Simulation summary

Co(acac)2 adsorbed on Al/Co-terminated CoAl(110) precovered with 5.0 CH3 per nm², 1.6 nm² cell, acac: acetylacetonate; rev-vdW-DF2; longest C–C bond in the adsorbed species 1.50 angstrom; Co-O bond length of the adsorbed species 1.84 angstrom; C-O bond length of the adsorbed species 1.29 angstrom
Ru(CH3NC(CH3)NCH2)(Me-amd)(CO)2 adsorbed on Ru/Si-terminated CsCl-type RuSi(110), Me-amd: N,N'-dimethylacetamidinate; rev-vdW-DF2 (remark: some starts fell apart, so it may be short-lived); longest C–C bond in the adsorbed species 1.51 angstrom; longest Ru–N bond in the adsorbed species 2.43 angstrom; longest Ru–C bond in the adsorbed species 2.00 angstrom; C-O bond length of the adsorbed species 1.19 angstrom
Ru(CF3C(O)CC(CF3)O)(hfac)(CO)2 adsorbed on Ru(0001), hfac: hexafluoroacetylacetonate; rev-vdW-DF2; longest C–C bond in the adsorbed species 1.53 angstrom; longest C–F bond in the adsorbed species 1.39 angstrom
Ti(N(CH3)2)Cp adsorbed on Si-terminated TiSi(210) (axes b < c < a); rev-vdW-DF2; longest C–C bond in the adsorbed species 1.43 angstrom
NiCp(NO) adsorbed on Ni/Si-terminated NiSi(010) (axes b < a < c); rev-vdW-DF2; longest C–C bond in the adsorbed species 1.44 angstrom; Ni-N bond length of the adsorbed species 1.92 angstrom; N-O bond length of the adsorbed species 1.51 angstrom
Al(acac)I2 adsorbed on Al/Ir-terminated IrAl(110), acac: acetylacetonate; rev-vdW-DF2 (remark: some starts fell apart, so it may be short-lived); longest C–C bond in the adsorbed species 1.51 angstrom; longest C–O bond in the adsorbed species 1.41 angstrom; Al-O bond length of the adsorbed species 1.87 angstrom; longest Al–I bond in the adsorbed species 2.77 angstrom
cyclo[CH(SiCl)CHCHCHCH] adsorbed on Mo/Si-terminated tetragonal MoSi2(110); rev-vdW-DF2; longest C–C bond in the adsorbed species 1.54 angstrom